Simulation summary

Calculations on Ba₃Pd₆Pb₅ (space group #71) with Eliashberg theory (on r2SCAN's linear response, with PBEsol's spin-orbit correction) yield a λ⟨ω²⟩ (r2SCAN, with any SOC correction) of 35 meV² and an ω_log (r2SCAN, with any SOC correction) of 5.9 meV.

With Eliashberg theory (on r2SCAN's linear response, with PBEsol's spin-orbit correction), we obtain for Ba₃Pd₆Tl₅ (space group #71) a λ⟨ω²⟩ (r2SCAN, with any SOC correction) of 35 meV² and an ω_log (r2SCAN, with any SOC correction) of 6.5 meV.

Calculations on Zr₃C₂Bi (space group #194) with Eliashberg theory (on r2SCAN's linear response, with PBEsol's spin-orbit correction) yield a λ⟨ω²⟩ (r2SCAN, with any SOC correction) of 353 meV² and a logarithmic average phonon frequency ω_log of 15.8 meV.

Calculations on CaZrAs₂ (space group #166) with r2SCAN yield a λ⟨ω²⟩ (r2SCAN, with any SOC correction) of 70 meV² and a logarithmic average phonon frequency ω_log of 18.2 meV.

Calculations on Hf₂SiAs₃ (space group #115) with Eliashberg theory (on r2SCAN's linear response, with PBEsol's spin-orbit correction) yield a λ⟨ω²⟩ (r2SCAN, with any SOC correction) of 161 meV² and an ω_log (r2SCAN, with any SOC correction) of 15.3 meV.

With Eliashberg theory (on r2SCAN's linear response, with PBEsol's spin-orbit correction), we obtain for MgPt8 (space group I4/mmm) a λ⟨ω²⟩ (r2SCAN, with any SOC correction) of 82 meV² and an ω_log (r2SCAN, with any SOC correction) of 12.5 meV.

With r2SCAN, we obtain for Sc₂InS (space group #166) a λ⟨ω²⟩ (r2SCAN, with any SOC correction) of 147 meV² and an ω_log (r2SCAN, with any SOC correction) of 14.4 meV.

Calculations on Nb3Bi (space group Pm-3n) with Eliashberg theory (on r2SCAN's linear response, with PBEsol's spin-orbit correction) yield a λ⟨ω²⟩ (r2SCAN, with any SOC correction) of 221 meV² and a logarithmic average phonon frequency ω_log of 18.5 meV.